formula & system & method & remark & nuclear quadrupole interaction constant C_Q(¹¹⁵In) [MHz] \\
\hline
amorphous InGaZnO$_{4}$ quenched at 3 K/ps & In atom (bonded to 5 O; to 6 O without the defect; 2.98 Å from the defect) at an O vacancy holding one H (charge +1; as H on metal; the missing O was bonded to 1 In, 1 Ga and 2 Zn; nearest metals Zn at 1.7 Å, Zn at 1.8 Å, Ga at 2.1 Å, In at 3.0 Å and Zn at 3.2 Å) & HSE06 on r²SCAN geometries & such values missed their lab check, which had only other elements; a learned potential made the glass; includes a lasting rearrangement of the glass & -324 \\